DFT results

Formula  Symmetry  Case  Theory  Remark  Result
I-covered Ru(0001) at a coverage of 11.9 I atoms/nm², starting from the clean surface  -  removal of one surface atom as RuI4(g), 0.76 nm² cell  rev-vdW-DF2//r2SCAN+rVV10  not checked against measurements; a rebuilt layer, which a real surface needn't reach; an upper bound  removal energy (at the easiest site found, with any ligands taken from the surface) 0.72 eV
HCOOH(ads) → CHOH(ads) + O(ads) on Mo(110) at an I precoverage of 5.3 nm⁻²  -  1.12 nm² cell  RPBE//rev-vdW-DF2  -  reverse activation barrier from the separately adsorbed products 1.01 eV; energy of the transition state less that on the clean surface, both relative to the gas 0.79 eV
Langmuir–Hinshelwood step H₂O* + F* → HF* + OH* on the (211) surface of Ir precovered with 12.8 F per nm²  -  1.09 nm² cell  rev-vdW-DF2  this method missed its lab check on clean surfaces' barriers; the layer rearranges into a higher form than its reference, and a lower one may exist  activation barrier from the separately adsorbed reactants 0.67 eV
amorphous oxide with a metal composition of In:Ga:Zn = 1:4:1  -  Ga atom (bonded to 5 O; 3.95 Å from the defect) at interstitial H (charge +1; as a hydroxyl; nearest metals Zn at 2.4 Å, Ga at 2.5 Å, Ga at 2.5 Å, In at 2.7 Å and In at 2.8 Å)  LAK on r2SCAN geometries  such values missed their lab check; a learned potential made the glass  quadrupole coupling C_Q of ⁷¹Ga 23.3 MHz
cubic Cu  Fm-3m, #225  B adatom on the (111) surface, unreconstructed, with the B step (close-packed, with a triangular microfacet), on the vicinal (332) surface with terraces 11.7 Å wide, one B per 7.6 Å of step, with B at the step, bonded to 1 Cu of the step's edge, 1 Cu of the terrace and 2 Cu of the step's foot  PBEsol  not checked against measurements; on a coarse k-mesh; may be a saddle  energy above its best site at the step 0.26 eV
aqueous equilibrium [Ni(C2H3O2)2(H2O)3] + C2H3O2⁻ ⇌ [Ni(C2H3O2)3(H2O)3]⁻  -  ligand, in any protonation state: acetate  ωB97M-V/SMD//B3LYP-D4 with 12 explicit outer waters  this method missed its lab check; the method's mean absolute error on like measurements is 2.5 log units  log10 of the binding constant at 25 °C 2.4; standard Gibbs energy of reaction at 25 °C -13.9 kJ/mol
F-terminated Si(100)-(2×1) (one F per dimer atom)  -  C atom (bonded to 3 H and N; C-N 1.47 Å; one of 2 alike) of intact adsorbed Zr(NMe2)4, coverage 0.85 per nm²  PBEsol ΔSCF on r2SCAN+rVV10 geometries  not checked against measurements; at best metastable, as a reacted form is lower  core-level C 1s binding-energy shift (relative to C bonded to 3 H and N in gaseous Zr(NMe2)4, a mean over 8 such atoms) 0.54 eV
SnS-type Janus monolayer Si₂SSe having Si–S atoms on the top face and Si–Se atoms on the bottom face  -  in a form with no polar shift, on the polar form's lattice  r2SCAN+rVV10  not checked against measurements; the gap closes away from the polar form, so it's sensitive to the k-mesh; the gap closes, so it's sensitive to the k-mesh  energy relative to the polar form 1302.41 meV per 4-atom cell
Ta solute atom at the Σ3 (111) symmetric tilt grain boundary about [1-10] in fcc Rh  -  one solute atom per 0.75 nm²  r2SCAN  this method missed its lab check  segregation energy from a substitutional site in bulk Rh (negative if bound) (most stable site) -0.08 eV
4H-SiC  P63mc  C on Si's site next to Mg on Si's site, 4H polytype, charge -1, spin 1/2, on the quasi-cubic site of Si and the quasi-cubic site of Si, about C1 symmetry, nucleus: Si with 4 C at 1.86 to 1.93 Å, 1.93 Å from the atom with the most spin, mean of 2 alike  HSE06  the isotropic part lacks core polarization  isotropic ²⁹Si hyperfine coupling a 28.3 MHz; axial ²⁹Si hyperfine coupling b (A∥ = a + 2b) 0.70 MHz
alpha-quartz SiO₂  P3₂21, #154  Liᵢ–Mg_Si pair, charge 0, spin 1/2, about C1 symmetry, nucleus: Si with 4 O at 1.59 to 1.67 Å, 1.67 Å from the atom with the most spin  HSE06  the isotropic part lacks core polarization  isotropic ²⁹Si hyperfine coupling a 34.3 MHz; axial ²⁹Si hyperfine coupling b (A∥ = a + 2b) -0.84 MHz
amorphous In-Ga-Zn oxide (In:Ga:Zn = 2:1:3)  -  Zn atom (bonded to 4 O; 3.42 Å from the defect) at an O vacancy (charge 0; the missing O was bonded to 2 In and 2 Zn; nearest metals In at 1.6 Å, Zn at 1.8 Å, In at 2.3 Å, Zn at 2.5 Å and Zn at 3.4 Å)  r2SCAN  such values missed their lab check; a learned potential made the glass  quadrupole coupling C_Q of ⁶⁷Zn 18.5 MHz; field-gradient asymmetry η 0.07
IrO2  P42/mnm  dissolved Ca, rich limits set by the pure elements or spontaneous vacancies, ignoring other compounds  r2SCAN  this method missed its lab check; this route is in doubt  equilibrium activation energy of diffusion by Ir vacancies, from its most stable site (Ir-rich) 8.52 eV; equilibrium activation energy of diffusion by Ir vacancies, from its most stable site (O-rich) 5.66 eV
gas-phase ligand exchange NbH3Cp2 + Al(CH3)3 → NbH3(CH3)Cp + Al(CH3)2Cp  -  -  transition-state theory with Eckart tunneling on PW6B95-D3(BJ)//ωB97X-D3(BJ)  not checked against measurements; one step's saddle wasn't found in DFT  log10 of the rate constant in cm³ molecule⁻¹ s⁻¹ (100 °C, high-pressure limit) -37.4; log10 of the rate constant in cm³ molecule⁻¹ s⁻¹ (200 °C, high-pressure limit) -31.4; log10 of the rate constant in cm³ molecule⁻¹ s⁻¹ (300 °C, high-pressure limit) -28.3; log10 of the rate constant in cm³ molecule⁻¹ s⁻¹ (400 °C, high-pressure limit) -26.3
bare β-Si₃N₄ (0001) surface  -  surface N atom (bonded to 2 Si, and to Ga of the adsorbate; 0.2 Å below the adsorbate-free surface's top heavy atom) beside intact adsorbed GaEt3, coverage 0.67 per nm²  r2SCAN ΔSCF on r2SCAN+rVV10 geometries  its lab check passed, but had no case like this; the surface is metastable, as it has a lower form; partly dissociated, with a bond stretched by over 18%; at best metastable, as a reacted form is lower  core-level N 1s binding energy (from the vacuum level of the adsorbate-free surface, calibrated to one measured line) 402.96 eV; core-level N 1s binding-energy shift (relative to the substrate's own line) 0.33 eV; initial-state part of the N 1s shift (relative to the substrate's own line) 0.49 eV; final-state (screening) part of the N 1s shift (relative to the substrate's own line) -0.16 eV
clean GaN(000-1)-2×2 with Ga adatoms  -  reaction NH2N(CH3)2(g) → NH2* + N(CH3)2* (dissociative adsorption; NH2 goes to the N rest atom and N(CH3)2 to the Ga adatom) at an adatom and the nearest rest atom (bare Ga and bare N), 1.05 nm² cell  r2SCAN+rVV10  not checked against measurements  adsorption energy before reaction (negative if bound) -2.12 eV; reaction energy (from the separated reactants to the product) -2.61 eV
hydroxyl-terminated hexagonal La₂O₃(0001) with a surface OH density of 10.0 nm⁻²  -  O atom (in C2H6AlO; bonded to H and Al, and to La of the surface; accepting 2 H bonds from O) of the adsorbed product of the step O-AlEt2* + H2O → O-AlEt(OH)* + C2H6 (earlier: AlEt3 monomer binds at O-H and loses Et as C2H6), coverage 0.83 per nm²  r2SCAN on r2SCAN+rVV10 geometries  one of several forms of this termination; the surface is metastable, as it has a lower form; the product may have lower forms  Bader charge of O (ground state) -1.44 e
near-interfacial V_O defect with one Se atom added, a-SiO₂ on a-InGaZnO₄  -  0.8 Å into the amorphous InGaZnO4 from interface 1  r2SCAN  one site in one model; a lower structure may be missing; includes a wider rearrangement of the stack; not checked against measurements  binding energy (positive if bound) relative to a free Se atom (Fermi level at the VBM of amorphous InGaZnO4) 2.84 eV
cubic TiC  Fm-3m, #225  In_Ti  RPBE on r2SCAN geometries  not checked against measurements  solution energy (against bulk In and bulk Ti) 6.88 eV
hydroxyl-terminated α-Al₂O₃(0001) at a bridging OH coverage of 15.3 nm⁻²  -  O atom (in C4H13AlNO; bonded to H and Al; accepting an H bond from O) of the adsorbed product of the step O-AlH2(NEtMe2)* + H2O → O-AlH(OH)(NEtMe2)* + H2 (earlier: AlH3(NEtMe2) binds at O-H and loses H as H2), coverage 0.73 per nm²  PBEsol ΔSCF on r2SCAN+rVV10 geometries  its lab check passed, but had no case like this; the product may have lower forms  core-level O 1s binding energy (from the vacuum level of the adsorbate-free surface, calibrated to one measured line) 534.93 eV; core-level O 1s binding-energy shift (relative to the substrate's own line) 0.59 eV
breaking of the Si-O bond by H2O attack on Si(CH₃)(OH)₂-OSiH₃ (a molecular model of low-k organosilicate) in aqueous media  -  no further explicit waters, etchant at 1 mol/L, an alternative to the lowest path found, direct path with no adduct  ωB97M-V/SMD//B3LYP-D4  this method missed its lab check  Gibbs energy barrier at 25 °C (largest rise from the reactants or any minimum reached first) 150.8 kJ/mol
substitutional Pd on the Ta site 0.9 Å below the N-terminated ε-TaN(10-11) surface  -  -  r2SCAN+rVV10 on rescaled rev-vdW-DF2 geometries  the same calculation in rev-vdW-DF2 missed its lab check on pure metals; a host atom moved far off its site  substitution energy (Pd taken from solid Pd, Ta returned to solid Ta) 2.17 eV; segregation energy (from the like site 3.3 Å deep, negative if this site is favored) -1.67 eV
tetragonal Ru₂Al₃  I4/mmm, #139  Mn_Al, the lowest of the inequivalent sites  RPBE on r2SCAN geometries  not checked against measurements  solution energy (against bulk Mn and bulk Al) 1.07 eV
InP  F-43m, #216  ordered substitutional alloy with As occupying 1/8 of the P sites, neutral In8P7As cell of symmetry F-43m, in tension along [111], other stresses relaxed  r2SCAN  -  true tensile stress (at 1% tensile strain) 1.09 GPa; true tensile stress (at 2.5% tensile strain) 2.72 GPa; true tensile stress (at 5% tensile strain) 5.32 GPa; true tensile stress (at 7.5% tensile strain) 7.70 GPa; true tensile stress (at 10% tensile strain) 9.71 GPa; true tensile stress (at 12.5% tensile strain) 11.2 GPa